Simulation summary

crystal  symmetry  case  theory  remark  result
Ga$_2$Ag$_2$SeTe$_3$  C2  substitutional antimony impurity at the tellurium site ($\mathrm{Sb_{Te}}$) (site 2 of 2), 1 of 12 replaced  LDA  doubtful: it includes the strain energy of another functional's geometry  substitution energy 1.02 eV
C$_3$NH$_5$Br  P-1  nanosheet, 2 ML  HSE06+D3  -  calculated band gap 4.95 eV
AlGaBAs$_3$  Cm  substitutional tin impurity at the arsenic site ($\mathrm{Sn_{As}}$) (site 1 of 3), 1 of 18 replaced  r²SCAN  -  lattice constant a 12.74 Å; lattice constant b 3.742 Å; lattice constant c 5.514 Å; mean distance from the doped site to its nearest neighbour 2.224 Å; change in volume per atom 1.292 %
Cu$_2$SrBaSi$_2$  -  (11-20) slab, thickness ≈ 8 Å, La substituted for the outermost Ba  HSEsol+SOC  doubtful: this k-mesh is coarse for a metal  work function 3.62 eV
In$_3$Ir$_2$Sc$_3$(10-10)  P-62m  19.2 Å thin film  BEEF-vdW  -  work function 3.70 eV
SnLa$_2$SrO$_6$(001)  P2$_1$/c  6.0 Å thin film  N12  doubtful: it includes the strain energy of another functional's geometry  surface energy 0.73 J/m2
PtEuGe$_3$(100)  I4mm  4.4 Å thin film  GGA-PBEsol  -  density of states within about 0.2 eV of the Fermi level 1.104 states/eV per atom; spin polarisation near the Fermi level 41.08 %; largest spin moment on one atom 6.763 μB
Ga$_2$NiRuCa  I-4m2  -  vdW-DF2  -  density of states within about 0.2 eV of the Fermi level 0.348 states/eV per atom
RuCa$_3$O$_6$  R-3  substitutional sulfur impurity at the oxygen site ($\mathrm{S_{O}}$) (site 2 of 2), 1 of 24 replaced  r2SCAN0  doubtful: the cells may be in different spin or electronic states, so their differences needn't come from the stated change  calculated widest gap near the Fermi level 2.186 eV; calculated gap between filled and empty levels 2.186 eV; largest spin moment on one atom 1.880 μB
TlKS  P2$_1$/m  -  SevenNet-0 (machine-learned potential)  -  shear modulus (Hill average) 4.52 GPa; Young's modulus (Hill average) 12.04 GPa; Poisson's ratio (Hill average) 0.333; longitudinal speed of sound in a polycrystal 2.025 km/s; transverse speed of sound in a polycrystal 1.013 km/s; elastic Debye temperature 103.8 K
Ga$_5$Ni$_4$Ru(110)  P4/mmm  6.2 Å thin film  r2SCAN+rVV10  -  work function 4.88 eV
InTe  R-3m  sheet, 1 layer  rVV10  -  ionization potential 5.54 eV
ZrTa7Al4C4  Cm  -  HSE  doubtful: it includes the strain energy of another functional's geometry  formation energy -0.69 eV/atom
BaO (barium oxide)  P6$_3$/mmc  -  rigid-ion Morse (force field)  -  volume 25.9 Å³/atom
Ti2IrRhCo2Al2  P-4m2  -  GGA-PBEsol  -  density of states within about 0.4 eV of the Fermi level 0.579 states/eV per atom; spin polarisation near the Fermi level 30.12 %; largest spin moment on one atom 0.891 μB
In$_2$Te  -  (110) slab, thickness ≈ 12 Å, Au substituted for the outermost In  HSE  doubtful  work function 4.32 eV
orthorhombic copper germanium selenide  Imm2  -  LDA  -  density of states within about 0.4 eV of the Fermi level 0.200 states/eV per atom
Ga$_{16}$As$_{11}$SeSb$_4$  P1  -  HSE  -  calculated widest gap near the Fermi level 0.708 eV; calculated gap between filled and empty levels 0.000 eV
Ni$_6$SiS$_2$(100)  I4mm  3.5 Å thin film  HISS  -  calculated band gap 0.00 eV
ZnCoY$_2$  Fm-3m  -  r²SCAN  -  calculated band gap 0.00 eV
Mo$_3$W$_2$S$_2$Se$_8$  -  substitutional aluminum impurity at the molybdenum site ($\mathrm{Al_{Mo}}$) (site 3 of 3) in a sheet, 1 of 6 replaced  HSE  doubtful: the run may have ended in a false, metastable or unconverged electronic or spin state  calculated widest gap near the Fermi level 0.808 eV; calculated gap between filled and empty levels 0.121 eV; largest spin moment on one atom 0.839 μB
Pt$_2$VSSe$_5$  Cm  -  rVV10  -  density of states within about 0.2 eV of the Fermi level 0.300 states/eV per atom; spin polarisation near the Fermi level 64.69 %; shear modulus (Hill average) 21.97 GPa; Young's modulus (Hill average) 56.72 GPa; largest spin moment on one atom 1.114 μB; Poisson's ratio (Hill average) 0.291
AlSr$_2$BaO  P4/mmm  -  MACE-MPA-0 (machine-learned potential)  doubtful: the cell and its end members may not have kept one structure  energy of mixing from Ba3AlO and Sr3AlO in the Pm-3m structure 6.977 meV/atom
Hf$_5$N$_4$  R-3m  -  GGA-PBEsol  -  formation energy -1.67 eV/atom